La8RuGa2 (space group C2/m); r2SCAN meta-GGA; magnitude of CQ(Ga): 15.4 MHz; highest zero-field quadrupole resonance frequency of the Ga nuclei: 8.11 MHz
Zr2Ni2In (space group Cmmm); r2SCAN meta-GGA; magnitude of CQ(Ni): 24.3 MHz; highest zero-field quadrupole resonance frequency of the Ni nuclei: 12.1 MHz; principal component of the electric field gradient at the indium site: -16.3 ×10²¹ V/m²; ηQ(In): 0.20; magnitude of CQ(In): 303 MHz; highest zero-field quadrupole resonance frequency of the In nuclei: 50.4 MHz
LaNiAs2 (space group Cmcm); r2SCAN meta-GGA; magnitude of CQ(Ni): 8.70 MHz; highest zero-field quadrupole resonance frequency of the Ni nuclei: 4.43 MHz
LaRu4B4 (space group P42/n); r2SCAN meta-GGA; magnitude of CQ(Ru): 75.3 MHz; highest zero-field quadrupole resonance frequency of the Ru nuclei: 21.5 MHz; principal component of the electric field gradient at the boron site: 1.25 ×10²¹ V/m²; ηQ(B): 0.46; magnitude of CQ(B): 1.23 MHz; highest zero-field quadrupole resonance frequency of the B nuclei: 0.636 MHz